First-principles data

formula & space group & case & theory & average distance from each atom to its closest neighbor [Å] & thickness t measured between outermost atomic centres [Å] & mean interlayer distance [Å] \\
\hline
BN & P-6m2 & sheet, 3 layers & r²SCAN+rVV10 & 1.444 & 6.549 & 3.274 \\